First-principles data

At the MACE-MPA-0 (machine-learned potential) level, rhombohedral Ba$_3$Lu$_4$O$_9$ (R$\bar{3}$) shows a frequency of the lowest Γ-point optical mode (negative values denote imaginary frequencies) of -79.54 cm^-1.
According to r2SCANh, rhombohedral ordered Mg$_{0.5}$Cd$_{0.25}$Zn$_{0.25}$O (R$\bar{3}$m) (at 5 GPa) has a computed direct band gap of 3.402 eV.
At the DFT-r2SCAN level, CuAgGa2Se4 (I-4) shows a VRH shear modulus G of 23.90 GPa, a polycrystalline Young's modulus (Hill) of 63.75 GPa, a highest Γ-point phonon frequency of the simulation cell of 247.9 cm^-1, a mixing energy relative to CuGaSe$_2$ and AgGaSe$_2$ in the I$\bar{4}$2d structure of 10.98 meV per atom, a ν$_{VRH}$ of 0.333 and a speed of sound (longitudinal, polycrystalline) of 4.141 km s⁻¹.
According to PET-OMAD-S (machine-learned potential), monoclinic AlGa$_2$P$_2$Sb (Cm) has a bulk modulus of 68 GPa.